Computed values

ordered Hf0.5Zr0.5O2 (space group Pc), substitutional F impurity at the O site, ordered phase of the alloy, minimum-energy defect configuration at each q; r²SCAN (remark: its two charges lie on unlike sites or axes; not checked against measurements); transition level above valence band (+1/0) 4.43 eV; pressure coefficient of the transition level's height above the valence band (+1/0) 14 meV/GPa; pressure coefficient of the transition level's depth below the conduction band (+1/0) -1 meV/GPa
HfN (space group Fm-3m), fully relaxed (001)[110] shear deformation; r²SCAN; strain normal to the plane (at 21% shear strain) 1.5 %; strain normal to the plane (at 24.5% shear strain) 2.5 %; strain normal to the plane (at 28% shear strain) 4.0 %; strain normal to the plane (at 31.5% shear strain) 6.0 %
α-cristobalite SiO2(101) with 4.9 single silanols per nm², reaction O-Hf(NEtMe)3* + H2O → O-Hf(NEtMe)2(OH)* + HNEtMe (co-reactant's ligand exchange; following O-H* + Hf(NEtMe)4 → O-Hf(NEtMe)3* + HNEtMe; the grafted Hf is bonded to one O and one OH of the surface), 1.63 nm² cell; HSE06-D3(BJ)//r²SCAN+rVV10 (remark: not checked against measurements); adsorption energy before reaction (negative if bound) -0.70 eV; reaction energy (from the separated reactants to the separated products) -0.59 eV
Ta(NH)Br2 adsorbed on the N-terminated (10-11) surface of ε-TaN; optB88-vdW//rev-vdW-DF2 (remark: the same calculation in rev-vdW-DF2 missed its lab check); formation energy (against Ta(s), HBr(g), NH3(g) and H2(g)) -6.12 eV
O⁻ production by DEA to gas-phase Ga(O)H with GaH as the neutral fragment; PBE0-D3(BJ)//ωB97X-D3(BJ) (remark: not checked against measurements); thermochemical threshold energy at 0 K 2.83 eV
the second transition state in the aqueous cleavage of the Si-O bond of SiH(SiH3)2-OH (a cluster model of silicon) by HF2⁻, 3 further explicit waters, etchant at 1 mol/L, associative path; at this point: Si-O breaks and 2 H transfers; B3LYP-D4/C-PCM; Si-O distance (bond to the leaving group) 2.015 Å; magnitude of the imaginary frequency 747 cm-1
gas-phase reaction ZnH(vinyl) → ZnH2 + C2H2; ωB97M-V//PBE0-D3(BJ) (remark: not checked against measurements); activation enthalpy at 298 K (one step) 228.3 kJ/mol; Gibbs energy of activation at 298 K and 1 bar (one step) 229 kJ/mol; Gibbs energy of activation at 500 K and 1 bar (one step) 229 kJ/mol; Gibbs energy of activation at 700 K and 1 bar (one step) 228 kJ/mol
wurtzite GaN with Lu on 41.7% of the cation sites, stress-free, one quasi-random Ga28Lu20N48 cell, single domain; HSE06 (remark: not checked against measurements); elastic constant C11 244 GPa; elastic constant C12 125 GPa; elastic constant C13 119 GPa; elastic constant C33 197 GPa; elastic constant C44 69 GPa